First-principles data

r²SCAN predicts that the Al-La-Cu compound Al₂LaCu (F-43m, cubic) has a mean atomic volume of 19.8 Å3/atom.
r²SCAN gives barium calcium cadmium telluride (BaCaCdTe₃) (Cmcm, orthorhombic) a mean atomic volume of 35.1 Å3/atom.
GGA-PBEsol predicts that the Mg-Co compound Mg₄Co (I4/m, tetragonal) has a mean atomic volume of 18.3 Å3/atom.
r²SCAN predicts that BeGeN2 (I-42d) has a mean atomic volume of 9.2 Å3/atom.